* Al1 La1 (Pm-3m): r²SCAN bulk modulus 51 GPa